When As4O2S3Se in Cm is calculated with rev-vdW-DF2 (remark: doubtful: the cell and its end members may not have kept one structure), the mixing enthalpy with respect to C2/m As2OS2 and C2/m As2OSe2 is 5.740 meV per atom.